Simulation summary

crystal	symmetry	case	experiment	method	result
Pt2Te	P-3m1	-	-	r²SCAN+D4	total magnetic moment per atom 0.0 μB per atom
tantalum pentoxide	C2/m	-	Ta2O5 (phase not stated): shear modulus = 58 GPa (effective C44 of textured sputtered film, surface acoustic waves), Young's modulus = 116 GPa (film, ion-beam sputtered, 150 nm on fused silica, nanoindentation continuous stiffness)	r2SCAN	elastic shear modulus 68 GPa; Young's modulus 171 GPa
TiVMnFe	F-43m	(110) facet	-	r2SCAN	specific surface energy 2.1 J m⁻²
Mg10Zn10W6ON24Te	P3	-	-	DD-RSH-CAM with spin-orbit coupling	calculated lowest direct band-to-band transition energy minus band gap in DD-RSH-CAM 0.31 eV